Compound	Symmetry	Case	Method	Result
In4S3	C2/m	temperature: 600, bands: hse06, carriers: holes, doping: 19	phonons at Γ and the response to a field (r2SCAN)	static permittivity, as AMSET was given it 20.1; polar phonon's effective energy 19 meV
Be2BAsSe2	Cmc21	temperature: 300	r²SCAN	lattice thermal conductivity along c at 300 K by the Boltzmann equation in r2SCAN 74.26 W/(m K)
K2CaBi2	P4/mbm	-	r2SCAN+rVV10	formation energy -0.60 eV/atom
CuAu2NbTe4	P-42m	-	r²SCAN	net magnetic moment 0.00 μB/atom